Calculated properties

compound & symmetry & system & method & result \\
\hline
NaHZnSiO$_{4}$ & P2$_{1}$2$_{1}$2$_{1}$ & +0.75% biaxial strain in the (100) plane & DFT-PBEsol & longest distance from Na to its first shell of neighbours 2.802 Å; strain normal to the (100) plane -0.523 % \\
sodium iron oxide (NaFeO$_{2}$) & C2/m & +1% uniaxial strain along [001] & DFT-PBEsol & longest distance from Na to its first shell of neighbours 2.394 Å; mean transverse strain -0.173 % \\
Na$_{5}$H$_{7}$Se$_{4}$O$_{18}$ & P$\bar{1}$ & +1.2% biaxial strain in the (010) plane & DFT-r2SCAN & longest distance from Na to its first shell of neighbours 2.917 Å; strain normal to the (010) plane -0.913 % \\
sodium antimonide (Na$_{3}$Sb) & Pmm2 & - & DFT-r2SCAN & longest distance from Na to its first shell of neighbours 3.750 Å \\
Na9Ga4 & Cmcm & at 3 GPa & DFT-r2SCAN & longest distance from Na to its first shell of neighbours 3.751 Å; change in volume -12.49 % \\
sodium lithium silicide (NaLiSi$_{2}$) & Imm2 & at 1.5 GPa & DFT-PBE & longest distance from Na to its first shell of neighbours 3.154 Å; change in volume -8.823 % \\